Formula	Functional	Distance between the Ni and Cl atoms of the reacting bond in the first reactant [angstrom]	Ni-Cl Mayer BO (reacting bond, reactant 1)	Hirshfeld stockholder charge of the first reactant's nickel atom [e]	Al–C bond length (reacting bond, second reactant) [angstrom]	Al–C Mayer bond order in the second reactant (reacting bond)	Al Hirshfeld charge (reactant 2) [e]
exchange reaction NiCl$_{2}$(g) + Al(C$_{2}$H$_{5}$)$_{3}$(g) → Ni(C$_{2}$H$_{5}$)Cl(g) + Al(C$_{2}$H$_{5}$)$_{2}$Cl(g)	ωB97X-D3(BJ)	2.07	1.15	0.41	1.96	1.03	0.57